Calculated properties

r2SCAN run on Fe2CoNi4 [I4/mmm], (110) surface, 5.2 Å film finished: mean nearest-neighbour distance = 2.431 Å, geometric slab thickness excluding atomic radii = 3.698 Å, shortest interatomic distance d_min = 2.414 Å
r2SCAN run on (100)-oriented intermetallic ZrVAg surface [P4/nmm], 10.7 Å film finished: mean nearest-neighbour distance = 2.704 Å, geometric slab thickness excluding atomic radii = 9.186 Å, shortest interatomic distance d_min = 2.391 Å
r2SCAN run on (110)-oriented intermetallic ScAu surface [Pm-3m], 4.7 Å film finished: mean nearest-neighbour distance = 2.757 Å, geometric slab thickness excluding atomic radii = 2.388 Å, shortest interatomic distance d_min = 2.757 Å
r2SCAN run on Ti4GaGeN2 [P-6m2], (11-20) surface, 6.0 Å film finished: mean nearest-neighbour distance = 2.154 Å, geometric slab thickness excluding atomic radii = 5.028 Å, shortest interatomic distance d_min = 1.928 Å
r2SCAN run on (010)-oriented intermetallic W3Mo2Ni surface [Amm2], 9.7 Å film finished: mean nearest-neighbour distance = 2.536 Å, geometric slab thickness excluding atomic radii = 7.954 Å, shortest interatomic distance d_min = 2.406 Å
HSE06 run on CaTiN2 [Pmmn], (100) surface, 7.2 Å film finished: mean nearest-neighbour distance = 1.984 Å, geometric slab thickness excluding atomic radii = 5.654 Å, shortest interatomic distance d_min = 1.771 Å
r2SCAN run on zirconium niobium nitride ZrNb2N [P4/nmm], (100) facet, 4.9 Å film finished: mean nearest-neighbour distance = 2.251 Å, geometric slab thickness excluding atomic radii = 3.199 Å, shortest interatomic distance d_min = 1.978 Å
HSE06 run on (010)-oriented ordered InCl0.6I0.4 surface [C2/m], 7.2 Å film (remark: doubtful: the cell's symmetry or starting geometry may have kept it from a lower structure) finished: mean nearest-neighbour distance = 2.887 Å, geometric slab thickness excluding atomic radii = 6.404 Å, shortest interatomic distance d_min = 2.661 Å
r2SCAN run on (0001)-oriented intermetallic TaRu3 surface [R-3m], 21.9 Å film finished: mean nearest-neighbour distance = 2.638 Å, geometric slab thickness excluding atomic radii = 19.72 Å, shortest interatomic distance d_min = 2.554 Å
PBEsol run on intermetallic LaRuIn4, (001)-oriented film, about 15 Å thick (on the ordered crystal's own axes), with Ga for the outermost In finished: mean nearest-neighbour distance = 2.786 Å, thickness excluding van der Waals radii = 12.56 Å, distance from a substituted site to the nearest host atom in the film = 2.709 Å
r2SCAN run on (110)-oriented intermetallic TiTaNbRh surface [F-43m], 4.5 Å film finished: mean nearest-neighbour distance = 2.593 Å, geometric slab thickness excluding atomic radii = 2.382 Å, shortest interatomic distance d_min = 2.558 Å
r2SCAN run on La2Sc2Bi2P [I4/mmm], (100) surface, 4.8 Å film finished: mean nearest-neighbour distance = 2.798 Å, geometric slab thickness excluding atomic radii = 3.394 Å, shortest interatomic distance d_min = 2.532 Å
PBEsol run on intermetallic Ti2VMo2, (0001)-oriented film, about 14 Å thick (on the ordered crystal's own axes), with Sc for the outermost Ti finished: mean nearest-neighbour distance = 2.603 Å, thickness excluding van der Waals radii = 12.78 Å, distance from a substituted site to the nearest host atom in the film = 2.782 Å
r2SCAN run on BaAgBi [P-6m2], (11-20) surface, 4.9 Å film finished: mean nearest-neighbour distance = 2.965 Å, geometric slab thickness excluding atomic radii = 2.576 Å, shortest interatomic distance d_min = 2.757 Å
PBEsol run on hafnium silver antimonide Hf6AgSb2, (10-10)-oriented film, about 13 Å thick (on the ordered crystal's own axes), with Sc for the outermost Hf finished: mean nearest-neighbour distance = 2.819 Å, thickness excluding van der Waals radii = 11.66 Å, distance from a substituted site to the nearest host atom in the film = 2.934 Å
PBEsol run on (11-20)-oriented InGa3N2As2 surface [P3m1], 7.2 Å film finished: mean nearest-neighbour distance = 2.115 Å, geometric slab thickness excluding atomic radii = 7.023 Å, shortest interatomic distance d_min = 1.836 Å